diamond cubic Si (Fd-3m), interstitial C next to interstitial O, charge +1, spin 1/2, about Cs symmetry, nucleus: Si with 4 Si at 2.33 to 2.36 Å, 5.15 Å from the atom with the most spin, mean of 2 alike | HSE06 (remark: sensitive to the k-mesh; the isotropic part lacks core polarization) | ²⁹Si HFC A$_{xx}$ (principal value of smallest magnitude) -10.2 MHz | intermediate-magnitude principal value of the ²⁹Si hyperfine tensor -10.5 MHz | largest-magnitude principal component of A(²⁹Si) -16.3 MHz